DFT results

Ge_As (site 2 of 7) in ordered In0.75Ga0.25P0.125As0.875 in Pm, No. 6 (1 in 14) was studied in LDA (remark: doubtful: it includes the strain energy of another functional's geometry), where its substitution energy equals 1.18 eV.

Within PET-OMat-S (machine-learned potential), Sb substituting for Te (site 1 of 3) in Sn4Ge2Se3Te3 in Pm (1 in 6) is found to have a substitution energy of 0.68 eV.

F_O in O2Ru in P42/mnm, No. 136 (1 in 16) was studied in PBEsol, where its substitution energy equals -0.34 eV.

Within PBE, P_S (site 5 of 6) in HfNbS6Sn in P3m1, No. 156 (1 in 24) (remark: doubtful: it includes the strain energy of another functional's geometry) is found to have a substitution energy of 1.26 eV.